Simulation summary

r²SCAN linear response gives nickel ruthenium selenide (NiRuSe4) in P2_1/c, no. 14 a mean-field T_N from linear-response exchange constants of 184 K.

r²SCAN linear response, mean field predicts that potassium osmium tantalum oxide (K2OsTaO6) in P4/mmm, no. 123 (transition: Néel) has a mean-field T_N from linear-response exchange constants of 1093 K.

r²SCAN linear response, mean field predicts that nickel technetium oxide (NiTcO3) in P-31c, no. 163 (transition: Néel) has a mean-field T_N from linear-response exchange constants of 1240 K.

r²SCAN linear response, mean field gives potassium ruthenium fluoride (KRuF6) in R-3m, no. 166 a mean-field T_N from linear-response exchange constants of 10 K.

r²SCAN linear response gives Cu2FeS2Cl in I-4m2 (transition: Néel) a mean-field T_N from linear-response exchange constants of 1004 K, a linear-response Curie–Weiss temperature ΘCW of -976 K, an energy width of the spin-wave dispersion from a linear-response (LR) calculation of 123 meV and a spin-wave speed c from linear-response exchange parameters of 50.7 km/s.

r²SCAN linear response, mean field predicts that K2MoCl6 in I4/mmm has a mean-field T_N from linear-response exchange constants of 36 K.

r²SCAN linear response, mean field gives cesium technetium phosphide (CsTcP) in P4/nmm, no. 129 a mean-field T_N from linear-response exchange constants of 171 K.

r²SCAN linear response, mean field predicts that FeO7SbSr3 in I4mm, no. 107 has a mean-field T_N from linear-response exchange constants of 769 K.

r²SCAN linear response, mean field gives ordered W0.5Mo0.5Cl3 in P312, no. 149 a mean-field T_N from linear-response exchange constants of 500 K.

r²SCAN linear response, mean field gives lanthanum actinium iron oxide (LaAc3Fe4O12) in P4_2/nmc, no. 137 a mean-field T_N from linear-response exchange constants of 940 K.

r²SCAN linear response, mean field predicts that cobalt cadmium hydride (CoCdH3) in Pm-3m, no. 221 has a mean-field T_N from linear-response exchange constants of 1320 K.

r²SCAN+U linear response gives RbCoO2 in I-42d (transition: Néel) a mean-field T_N from linear-response exchange constants of 1106 K, a linear-response Curie–Weiss temperature ΘCW of -1041 K, an energy width of the spin-wave dispersion from a linear-response (LR) calculation of 165 meV and a spin-wave speed c from linear-response exchange parameters of 50.4 km/s.

r²SCAN linear response, mean field predicts that Sr2Cu2CoO2Se2 in I4/mmm has a mean-field T_N from linear-response exchange constants of 283 K.

r²SCAN linear response, mean field predicts that AgBaCuLaO4 in P4mm, no. 99 has a mean-field T_N from linear-response exchange constants of 433 K.

r²SCAN linear response, mean field predicts that Br7OsS in P1, no. 1 (transition: Néel) has a mean-field T_N from linear-response exchange constants of 163 K.

r²SCAN linear response, mean field predicts that Ca3RhO6 in R-3c (transition: Néel) has a mean-field T_N from linear-response exchange constants of 100 K.

r²SCAN linear response, mean field gives Br2Ca3Fe2O5 in I4/mmm, no. 139 a mean-field T_N from linear-response exchange constants of 1272 K.

r²SCAN linear response, mean field predicts that RbCuCl2F in I4/mcm (transition: Néel) has a mean-field T_N from linear-response exchange constants of 376 K.

r²SCAN linear response predicts that AgAs2O6 in C2/m, no. 12 (transition: Néel) has a mean-field T_N from linear-response exchange constants of 133 K, a linear-response Curie–Weiss temperature ΘCW of -93 K, an energy width of the spin-wave dispersion from a linear-response (LR) calculation of 96 meV and a spin-wave speed c from linear-response exchange parameters of 63.1 km/s.

r²SCAN linear response, mean field gives BaCrO3 in I4/mcm a mean-field T_N from linear-response exchange constants of 265 K.